DFT results

When Zn2CdHg3O6 (P1, no. 1) is calculated with PBEsol+D3(BJ) (remark: doubtful: it includes the strain energy of another functional's geometry), the formation energy referenced to the Cc phases of ZnCd2O3 and ZnHg2O3 is 1.963 meV atom⁻¹.